Computed values

We ran MS2 on cobalt distannide (space group I4/mcm, no. 140) (+1.5% strain applied along the [110] axis) and found that its density of states within about 0.2 eV of the Fermi energy is 0.422 states/eV per atom.

We ran PBEsol on TiCu2Al (space group Fm-3m) and found that its density of states within about 0.2 eV of the Fermi energy is 0.422 states/eV per atom, its average Fermi velocity is 4.985 10⁵ m/s, its Drude plasma energy ħω_p averaged over directions is 4.745 eV and its (ρλ)_avg over directions is 11.34 10⁻¹⁶ Ω m².